DFT results

compound & space group & system & method & ionization potential [eV] \\
\hline
BaThSb$_{2}$ & R$\bar{3}$m, No. 166 & (11$\bar{2}$0) surface, 4.6 Å thick layer & hybrid DFT (HSE06) & 4.28 \\